Calculated properties

compound, symmetry, functional, mean electron effective mass [m_e]
AlGa2BiSe6, "C2/c, monoclinic", r²SCAN+rVV10, 0.42